Computed values

crystal; case; theory; result
CHCH2CH2C(ads) on Ru(0001); -; rev-vdW-DF2; "Bader net charge Q_ads -0.76 e; ΔΦ_ads at an area of 1.02 nm² per adsorbate -0.64 eV; largest harmonic frequency of the adsorbed species 2953 cm^-1"
tricarbonyl(1,3-cyclohexadiene)ruthenium adsorbed on bare Mo(110); molecular adsorption, coverage 0.89 nm⁻²; r²SCAN+rVV10; "sum of the net atomic Bader charges over the adsorbate -2.99 e; adsorbate-induced work function change -0.70 eV"